Calculated properties

We ran DFT (r2SCAN) on a (0 0 1)-oriented surface of Cu₂HgIn₂S₅ [Cm, No. 8] and found that its γ_surf is 0.46 J m⁻². When Sc₄Zr₈N₁₅ [C2/m, No. 12] is calculated with DFT (r2SCAN), the total magnetic moment per atom is 0.00 Bohr magnetons per atom. When a (1 0 0)-oriented surface of PbSiC₂ [I-42d, No. 122] is calculated with DFT (r2SCAN), the γ_surf is 0.94 J m⁻². We ran DFT (r2SCAN) on Ca2AcPI4 [P3m1] and found that its average volume per atom is 39.9 Å^3/atom. We ran DFT (r2SCAN) on a (1 0 0)-oriented surface of NbV₂O₆ [P4₂/mnm, No. 136] and found that its vacuum work function is 5.88 eV. We ran DFT (r2SCAN) on TaTcC₂ [Imm2, No. 44] and found that its ΔHf is -0.26 eV/atom. We ran DFT (r2SCAN) on NaCu₃Ti₄O₁₂ [P-1, No. 2] and found that its ρ is 4.78 g/cm3, its energy relative to competing phases is 79 meV/atom, its atomisation energy per atom is 5.59 eV/atom and its electronic DOS g(EF) is 0.29 per eV per atom. We ran DFT (r2SCAN) on a (1 1 0)-oriented surface of Zr₃TaN₂ [Cmcm, No. 63] and found that its γ_surf is 2.43 J m⁻². We ran DFT (r2SCAN) on a (1 1 1)-oriented surface of ZrSn [Cmcm, No. 63] (slab: large) and found that its fluorine adsorption energy calculated with the r²SCAN functional is -1.90 eV. We ran DFT (r2SCAN) on Dy₁₅AsO₂₄ [R3, No. 146] and found that its energy gain upon hole self-trapping is 0.96 eV and its depth of the in-gap state of the self-trapped hole is 2.04 eV. When ordered Sr₁.₅Ca₁.₅ScIrO₆ [R32, No. 155] is calculated with DFT (r2SCAN), the ρ is 6.09 g/cm3, the energy relative to competing phases is 56 meV/atom and the atomisation energy per atom is 5.86 eV/atom. We ran r2SCAN+rVV10 on ThRh₂As [Pnma, No. 62] and found that its total magnetic moment per atom is 0.00 Bohr magnetons per atom. When Tl₂₃Cu₈MoBr₄₈ [P1, No. 1] is calculated with r2SCAN+U+rVV10, the ΔHf is -0.72 eV/atom. We ran r2SCAN+rVV10 on LaYGaN₃ [C2/c, No. 15] and found that its ΔHf is -1.37 eV/atom. When Ba₆ZnSnO₂ [Pmma, No. 51] is calculated with DFT (r2SCAN), the total magnetic moment per atom is 0.00 Bohr magnetons per atom. We ran hybrid DFT (HSE06) on K₂CuAsS₄ [I-4, No. 82] and found that its average volume per atom is 25.1 Å^3/atom.